Simulation summary

hybrid DFT (HSE06) gives the N-Ta pair (NO–TaHf) in monoclinic HfO<sub>2</sub> in P2<sub>1</sub>/c (O site type: 4 × Hf at mean 2.20 Å, spin polarization 0 μB at q = 0 and 1 μB at q = -1) (remark: such values missed their lab check) an energy released on relaxing charge state 0 from the equilibrium geometry of charge state -1 to its own of 0.85 eV, an electron–phonon coupling strength (Huang–Rhys factor) in charge state 0, from the geometry of charge state -1 of 15, an energy of the effective phonon mode at charge 0, 1D configuration coordinate for the 0/-1 transition of 48 meV, an energy released on relaxing charge state -1 from the equilibrium geometry of charge state 0 to its own of 0.78 eV, an electron–phonon coupling strength (Huang–Rhys factor) in charge state -1, from the geometry of charge state 0 of 14 and an energy of the effective phonon mode at charge -1, 1D configuration coordinate for the 0/-1 transition of 45 meV.